Calculated properties

Compound, Space group, Theory, Result
Ta3P6TeO24, R3, DFT-r2SCAN, total magnetic moment per atom 0.03 μ_B/atom
rhombohedral Gd2H4S, R-3m, DFT-r2SCAN, computed minimum direct band gap 1.88 eV
HgSb2, I41/amd, r2SCAN+rVV10, CIELAB lightness L* 91; CIE 1976 a* coordinate -1; b* value -1; CIELAB chroma C* 1
rhombohedral Mn2AuC, R-3m, DFT-r2SCAN, spectral reflectance R(λ) at 450 nm 47 %; spectral reflectance R(λ) at 550 nm 51 %; spectral reflectance R(λ) at 633 nm 59 %; spectral reflectance R(λ) at 650 nm 58 %
cubic Mg6Ni16Si7, Fm-3m, DFT-r2SCAN, G-modulus 84.9 GPa; Young modulus 218 GPa; Poisson ratio 0.28; calculated density 6.05 g/cm3; bulk modulus B 166 GPa; AU 0.04
double perovskite Mn2CrSbO6, -, r2SCAN+U, magnitude of ms(Mn) with SOC 4.21 μB; magnitude of ms(Cr) with SOC 2.43 μB
orthorhombic La3Au2Zn9, Immm, DFT-r2SCAN, spectral width of the indefinite-permittivity range 0.00 eV; interband ε2 averaged over 800–2500 nm 52
Sc3Ru2Cu, P4/mmm, DFT-r2SCAN, volume-normalized absorption cross section of a small nanosphere in water (400–700 nm) 17 μm²/μm³; volume-normalized absorption cross section of a small nanosphere in water (700–1350 nm) 6.8 μm²/μm³
SrCaYBiO6, P-1, DFT-r2SCAN, density of states effective mass for electrons 0.74 m_e; CB effective density of states at 300 K 1.6e+19 per cm³; energy of the next conduction band above the lowest one 0.06 eV; effective hole mass 4.2 m_e; mdh* 7.2 m_e; hole effective density of states (Nv) at 300 K 4.8e+20 per cm³
orthorhombic CeScS3, Pnma, DFT-r2SCAN, elastic tensor component C11 154 GPa; elastic tensor component C12 54.8 GPa; elastic tensor component C13 62.8 GPa; elastic tensor component C22 127 GPa; elastic tensor component C23 46.0 GPa; elastic tensor component C33 104 GPa
trigonal Mg2MnF6, P-31m, r2SCAN+U shifted to the HSE06 gap, n(0) 1.42; clamped-ion dielectric permittivity ε(∞) 2.02; index of refraction at 589 nm 1.43; long-wavelength birefringence 0.011; birefringence at a wavelength of 589 nm 0.011; constringence 100
monoclinic Be(NH3)2Cl2, P2_1/c, r2SCAN+rVV10, effective mass of electrons 0.47 m_e
cubic ordered BaHf0.5Zr0.5S3, Fm-3m, DFT-r2SCAN, "bandgap (r2SCAN, SOC not included) 0.88 eV"
rhombohedral Ca4Ag2Au, R-3m, DFT-r2SCAN, incompressibility 34 GPa
monoclinic Zr2TiN2, C2/m, DFT-r2SCAN, Ti-site Vzz -6.49 ×10²¹ V/m²; quadrupole asymmetry parameter for titanium 0.37; absolute value of the nuclear quadrupole coupling constant of titanium 38.8 MHz; highest-frequency Ti NQR line 8.19 MHz
rhombohedral Al7Te10, R32, r2SCAN+rVV10, elastic tensor component C11 42.3 GPa; elastic tensor component C12 10.9 GPa; elastic tensor component C13 12.6 GPa; elastic tensor component C33 59.0 GPa; elastic tensor component C44 16.6 GPa; elastic tensor component C14 -1.6 GPa
monoclinic LaAu6, C2/c, DFT-r2SCAN, average Bader charge of La 1.76 e; average Bader charge of Au -0.29 e
monoclinic Li2DyTmSe4, P2/m, DFT-r2SCAN, first-neighbor distance r(Li–Se) 2.82 Å; first-neighbor distance r(Tm–Se) 2.82 Å; first-neighbor distance r(Dy–Se) 2.84 Å
orthorhombic Ba3Ni2Al2, Pbcm, DFT-r2SCAN, average Bader charge of Ba 0.96 e; average Bader charge of Ni -1.33 e; average Bader charge of Al -0.11 e
monoclinic MnNi6Cu5, P2/m, DFT-r2SCAN, formation energy 0.02 eV per atom
orthorhombic MgCoAl4, Pmma, DFT-r2SCAN, formation energy -0.23 eV per atom
orthorhombic Pd2TiSi, Cmcm, DFT-r2SCAN, absorptive part of the interband relative permittivity at 0.5 eV 34; absorptive part of the interband relative permittivity at 0.75 eV 27; absorptive part of the interband relative permittivity at 1 eV 31; absorptive part of the interband relative permittivity at 1.25 eV 33; absorptive part of the interband relative permittivity at 1.5 eV 33; absorptive part of the interband relative permittivity at 2 eV 25
monoclinic BaPtAs2, P2/m, r2SCAN+rVV10, average Bader volume of Ba 26.2 Å3; average Bader volume of Pt 24.9 Å3; average Bader volume of As 24.4 Å3
monoclinic BaSrCrO4, P2_1/m, r2SCAN+U, elastic tensor component C11 108 GPa; elastic tensor component C12 32.7 GPa; elastic tensor component C13 56.2 GPa; elastic tensor component C22 73.9 GPa; elastic tensor component C23 39.1 GPa; elastic tensor component C33 137 GPa